Simulation summary

crystal & case & theory & remark & Arrhenius parameter E$_{a}$ of molecular desorption at 250 °C [eV] & common logarithm of k$_{des}$ in s⁻¹ for the molecularly adsorbed species leaving intact at 150 °C & common logarithm of k$_{des}$ in s⁻¹ for the molecularly adsorbed species leaving intact at 250 °C & common logarithm of k$_{des}$ in s⁻¹ for the molecularly adsorbed species leaving intact at 350 °C \\
\hline
a-HfO$_{2}$ (6.7 OH/nm²) & trimethylgallium adsorbed on a full inhibitor layer of butanethiol (bound by BuSH + OH* → C4H9S* + H2O; 3.3 per nm²), less one molecule per cell,, 1.19 nm² cell & transition-state theory on HSE06-D3(BJ)//r2SCAN+rVV10 & not checked against measurements; one patch of a glass that a learned potential made; with estimated vibrations & 1.04 & 6.8 & 9.1 & 10.7 \\